r²SCAN+D3(BJ) gives HfSnSe4 [#12] a mass per unit volume of 6.474 g cm⁻³, a mean nearest-neighbour distance of 2.677 Å, a unit cell dimension a of 12.71 Å, a b of 3.773 Å, a cell parameter along the c axis of 6.639 Å and a ∠(a, c) of the conventional cell of 98.75 degrees.
rev-vdW-DF2 gives TiPtS2Se2 [#164] (in the TiSnS2Se2 lattice) a shear modulus (VRH average) of 14.28 GPa, a Hill-averaged Young's modulus of 33.62 GPa, a C11 of 101.7 GPa, a C12 of 24.48 GPa, a C13 of 4.42 GPa and a C33 of 4.27 GPa.
AM05 predicts that Fe3N2 [#167] (parallel magnetic moments) has an average volume per atom of 8.4 Å³ per atom.
r²SCAN+rVV10 predicts that C6H18SSi2 [#15] has a theoretical smallest direct gap of 5.098 eV.